Computed values

gaseous RuOCl2⁻, doublet, anion of: dichlorooxoruthenium by r2SCAN-D4//ωB97X-D3(BJ) => change in electronic energy from doublet to quartet 0.08 eV